Computed values

When the neutral Y_Ni defect (next to 12 Ni, 1 Si and 1 Y) in YNi₁₁Si (yttrium nickel silicide) (space group C2/m) (26-atom simulation cell) is calculated with r2SCAN, the mean radial shift ⟨Δr⟩ of the defect's first neighbours (negative if inward) is 0.142 angstrom and the maximum host-atom displacement is 0.599 angstrom.